According to LAK with a full core hole on r2SCAN geometries, the O atom (of those within 4 Å) whose 1s level changes most at an O vacancy (charge +2) in amorphous InGaZnO4 (remark: such values missed their lab check; a learned potential made the glass; some sites include a lasting rearrangement of the glass) has a site-averaged O K-edge XANES onset energy (64 sites, 0.25 Mb cross-section criterion, 1 eV broadening, energy scale aligned with the measured ZnO peak) of 531.81 eV, an onset energy E_onset of the O K absorption edge at 0.25 Mb (smallest of 64 site values, 1 eV broadening, calibrated against the measured ZnO peak) of 530.84 eV, an onset energy E_onset of the O K absorption edge at 0.25 Mb (largest of 64 site values, 1 eV broadening, calibrated against the measured ZnO peak) of 532.83 eV, a 1σ dispersion in the onset position of the oxygen K absorption edge over 64 sites of 0.44 eV, an average O K-edge NEXAFS onset energy (3 sites each bonded to 2 Ga and 2 Zn, 0.25 Mb cross-section criterion, 1 eV broadening, aligned using the experimental ZnO peak) of 531.90 eV and an average O K-edge NEXAFS onset energy (4 sites each bonded to 2 In and 1 Ga, 0.25 Mb cross-section criterion, 1 eV broadening, aligned using the experimental ZnO peak) of 531.47 eV.